{"compound": "Na2Al2OSe3", "space_group": "C2, no. 5", "method": "DFT (r2SCAN)", "E_form [eV/atom]": -1.59}
{"compound": "MnFe2Al3", "space_group": "P4/mmm, no. 123", "system": "external pressure of 8 GPa", "method": "hybrid DFT (HSE06)", "mean atomic volume [Å^3/atom]": 11.9}